DFT results

Calculations on Ge_P-doped InAlP2 (P-4m2) at 6.25% site fraction, 1.4×10²¹ Ge/cm³ (ordered alloy, periodic array of neutral dopants, at the undoped r2SCAN lattice, site symmetry mm2) with DFT (r2SCAN) (remark: not checked against measurements) yield a mean Ge nearest-neighbour bond length of 2.516 Å, a length of the shortest bond to germanium of 2.436 Å, a max. Ge NN distance of 2.596 Å, a displacement of the Ge atom from its ideal lattice site of 0.08 Å and an average first-shell distance around the replaced atom in the undoped lattice of 2.463 Å.